Simulation summary

CsMoOBr2F3(1 1 0) surface (space group C2/m, #12) by r2SCAN+rVV10 -> surface energy per unit area 0.2 J/m2
InGa3BiSb3 (space group R3m, #160) by r2SCAN, with independent particles -> k_film(365 nm) 2.58, thin-film refractive index (n) at λ = 365 nm 3.95
Ti2MoC2(1 0 1) surface (space group C2/m, #12) by r2SCAN -> surface energy per unit area 2.2 J/m2
La2CuSi3 (space group P-6m2) by r2SCAN -> formation energy from the elements -0.7 eV/atom